Simulation summary

PBE+D3(BJ) run on mercury gallium telluride (HgGaTe2) (#187) finished: density = 6.539 g/cc, average nearest-neighbor distance = 2.682 angstrom, lattice parameter a = 4.426 angstrom, lattice parameter c = 15.74 angstrom, average nearest-neighbor distance at the 4-coordinate Hg site = 2.791 angstrom [lab value: HgGaTe2 (tetragonal): density 7.3 g/cm³]
SevenNet-l3i5 (machine-learned potential) run on L12 Pt3Fe (remark: not the ground state; without LO-TO splitting) finished: ω_max(Γ) = 189 cm⁻¹